First-principles data

Task: estimate the r2SCAN result for C1 Ga1 Ti3 in Pm-3m (under biaxial strain of +3% in the (001) plane).
Answer: calculated density 5.007 g/cm³, average nearest-neighbor distance 2.265 Å, min. Ti–1NN distance 2.049 Å, d_max from Ti to its first coordination shell 2.135 Å and strain perpendicular to the (001) plane -1.166 %

Q: What does LDA+U give for Ba2 Hg1 Mg1 O4 in P2/m?
A: The computed lowest direct bandgap is 1.953 eV.